According to DFT-r2SCAN, Fe3Ni (Pm-3n) has an iron electric field gradient (Vzz) of -4.16 ×10²¹ V/m², an asymmetry parameter of the electric field gradient at Fe of 0.00 and a nickel electric field gradient (Vzz) of 0.00 ×10²¹ V/m².
According to DFT-r2SCAN, Sc3InO (Imma, #74) has an indium electric field gradient (Vzz) of -8.57 ×10²¹ V/m², an asymmetry parameter of the electric field gradient at In of 0.94, an In quadrupolar coupling constant CQ (absolute value) of 160 MHz, a highest nuclear quadrupole resonance frequency of indium of 24.7 MHz, an oxygen electric field gradient (Vzz) of 1.43 ×10²¹ V/m² and an asymmetry parameter of the electric field gradient at O of 0.53.
At the r2SCAN+rVV10 level, La2Pd2Se (R-3m, #166) shows a lanthanum electric field gradient (Vzz) of -1.17 ×10²¹ V/m², an asymmetry parameter of the electric field gradient at La of 0.00, a La quadrupolar coupling constant CQ (absolute value) of 5.85 MHz, a highest nuclear quadrupole resonance frequency of lanthanum of 1.25 MHz, a selenium electric field gradient (Vzz) of -1.91 ×10²¹ V/m² and an asymmetry parameter of the electric field gradient at Se of 0.00.
According to r2SCAN+rVV10, La8P3OTe4 (R-3m, #166) has a phosphorus electric field gradient (Vzz) of -0.56 ×10²¹ V/m², an asymmetry parameter of the electric field gradient at P of 0.54, an oxygen electric field gradient (Vzz) of 0.11 ×10²¹ V/m², an asymmetry parameter of the electric field gradient at O of 0.00, an O quadrupolar coupling constant CQ (absolute value) of 0.070 MHz and a highest nuclear quadrupole resonance frequency of oxygen of 0.021 MHz.
According to r2SCAN+U, Sr2Ca2CuCo3O12 (Pm) has a copper electric field gradient (Vzz) of 2.54 ×10²¹ V/m², an asymmetry parameter of the electric field gradient at Cu of 0.11, a Cu quadrupolar coupling constant CQ (absolute value) of 13.5 MHz and a highest nuclear quadrupole resonance frequency of copper of 6.76 MHz.
According to DFT-r2SCAN, Y2Ir2Sn (Immm, #71) has an yttrium electric field gradient (Vzz) of -6.86 ×10²¹ V/m², an asymmetry parameter of the electric field gradient at Y of 0.60, a tin electric field gradient (Vzz) of -14.0 ×10²¹ V/m² and an asymmetry parameter of the electric field gradient at Sn of 0.61.
At the DFT-r2SCAN level, SrCa4Cu2N4 (P4/ncc, #130) shows a nitrogen electric field gradient (Vzz) of -2.42 ×10²¹ V/m², an asymmetry parameter of the electric field gradient at N of 0.50, a N quadrupolar coupling constant CQ (absolute value) of 1.20 MHz and a highest nuclear quadrupole resonance frequency of nitrogen of 1.05 MHz.
According to DFT-r2SCAN, Mg3Pt4In4 (Immm, #71) has an indium electric field gradient (Vzz) of -13.6 ×10²¹ V/m², an asymmetry parameter of the electric field gradient at In of 0.40, an In quadrupolar coupling constant CQ (absolute value) of 254 MHz and a highest nuclear quadrupole resonance frequency of indium of 41.8 MHz.